| crystal | case | functional | e²qQ/h of ²⁷Al [MHz] | ∫(ρ↑ − ρ↓) dV over the atom's Voronoi cell [electrons] |
|---|---|---|---|---|
| wurtzite AlN | $\mathrm{Au_{Al}}$ defect, charge +1, spin 3/2, about C3v symmetry, nucleus: Al with 4 N at 1.87 to 1.91 Å, 3.15 Å from the atom with the most spin, mean of 3 alike | r2SCAN on HSE06 geometries | 5.01 | 0.004 |